Crystal	Symmetry	Case	Method	Remark	Binding energy to the dislocation (positive if they attract, Fermi level at mid-gap, charge 0 at the core and +2 in the bulk) [eV]
carborundum	P6_3mc, #186	O on the C sublattice at the Si-terminated core of the Frank partial dislocation of vacancy character, 4H polytype, b = 1/4[0001], line direction ⟨11-20⟩, fault plane (0001), lowest-energy core found, one defect every 12.3 Å along the line	dielectric-dependent r²SCAN hybrid on r²SCAN geometries	the same calculation in r2SCAN missed its lab check in Si	1.61